Simulation summary

An inhibitor layer of C6H6 (bound by C6H6 → C6H5* + ½ H2) on clean Mo(110) (1.54 nm² cell, 0.7 molecules per nm²) was studied in r²SCAN+rVV10, where its A_vdW/A_surface, with A_vdW the area covered by the molecules' van der Waals spheres equals 0.22, its diameter of the widest gap between adsorbed molecules equals 8.6 Å and its mean thickness of the molecular layer, from the surface to each molecule's top atom equals 2.8 Å. Within ωB97M-V//ωB97X-D3(BJ), the gas-phase dissociation IrMe(CO)4⁻ → IrMe(CO)3⁻ + CO (remark: not checked against measurements) is found to have a dissociation energy D_0 of 0.07 eV. The reaction Hf* + 4 F* + 3 SiBr4(g) → Hf vacancy + HfFBr3(g) + 3 SiFBr3(g) at a top Hf atom (originally bonded to 6 F) on amorphous HfOF2 (1.39 nm² cell) was studied in rev-vdW-DF2//r²SCAN+rVV10 (remark: r2SCAN+rVV10 missed its lab check on which materials etch; one site of one small amorphous model), where its overall energy of reaction per atom etched equals 1.47 eV. one He atom on free-standing graphene with a divacancy was studied in transition-state theory on HSE06-D3(BJ) on r²SCAN+rVV10 geometries (remark: not checked against measurements; rough, by a factor of ten or more; no tunnelling), where its base-10 logarithm of the membrane-crossing rate per opening in s⁻¹ from the gas phase at 1 bar and 25 °C equals -44.7 and its base-10 logarithm of the membrane-crossing rate per opening in s⁻¹ from the gas phase at 1 bar and 400 °C equals -16.1. Mg cluster with 4 atoms on Cu(111) (unreacted with the surface) was studied in r²SCAN+rVV10 (remark: this method missed its lab check), where its energy of the heaped or upright form less the flat-lying form equals 1.02 eV. Within r²SCAN with HSE06 band edges, a N atom occupying an O lattice site (NO) in monoclinic ZrO₂ [P2₁/c] (on the 4e site with 3 Zr + 1 O neighbours at a mean 2.21 Å) (remark: this method missed its lab check on levels) is found to have a zero-phonon line for electron capture in charge state 0 of 3.16 eV, a relaxation energy for electron capture in charge state 0 of 0.99 eV, an average phonon energy ⟨ħω⟩ for electron trapping at a defect of charge 0 of 55 meV, a lower bound on the Huang–Rhys factor S for electron capture in charge state 0 of 18.0, a configuration-coordinate crossing-point barrier for electron capture by the 0 charge state of 1.20 eV and a FWHM at room temperature of the luminescence from electron capture by a centre of charge 0 of 0.62 eV. Cu on Sc's site in cubic Sc2O3 [Ia-3] (on the 8a site with 6 O neighbours at a mean 2.12 Å) was studied in HSE (remark: less sure for a partly filled d or f shell; a charge may not be stable; the carriers may be the host's own; the host's gap may be too narrow; this method missed its lab check), where its trap level Et − Ev (2+/1+) equals 0.25 eV and its trap depth Ec − Et (2+/1+) equals 5.46 eV. The band of the scissor of NH2 bonded to Al and Hf (one mode per cell) at the reacting site after the step N-H* + Hf(NEtMe)4 → N-Hf(NEtMe)3* + HNEtMe on AlN(10-10), with one NH2 on each top Al and one H on each top N (0.9 nm² cell) was studied in r²SCAN+rVV10 (remark: not checked against measurements; noisy force constants; the product may have lower forms), where its IIR per cell (E ⊥ surface) equals 0.3 km/mol.